crystal; symmetry; method; remark; total magnetic moment per atom [μB/atom]
orthorhombic LuNiSi₂; Cmcm, no. 63; DFT (r2SCAN); -; 0.00
tetragonal FeZn; P4/mmm, no. 123; DFT (r2SCAN); -; 1.26
FeCo4Al3; P4/mmm; DFT (r2SCAN); the magnetic order is undecided; 0.68
cristobalite-type GeO₂; P4₁2₁2, no. 92; DFT (r2SCAN); -; 0.00
CsY3Cu2Te6; C2/m; DFT (r2SCAN); -; 0.00
orthorhombic ordered Hf₀.₂₅Ti₀.₇₅C; Cmmm, no. 65; DFT (r2SCAN); -; 0.00
hexagonal InMo₃Se₃; P6₃/m, no. 176; r2SCAN+rVV10; -; 0.00
monoclinic Bi₄Ti₃O₁₂; Pc, no. 7; r2SCANh; -; 0.00
CoTeO4; P21/c; DFT (r2SCAN); -; 0.00
trigonal Ti₆Sn₂N; P3̄m1, no. 164; DFT (r2SCAN); the magnetic order is undecided; 0.00
monoclinic SrTi(PO₄)₂; C2/c, no. 15; hybrid DFT (HSE06); -; 0.00
tetragonal Cu₃GeSe₄; I4̄2m, no. 121; r2SCAN+rVV10; -; 0.00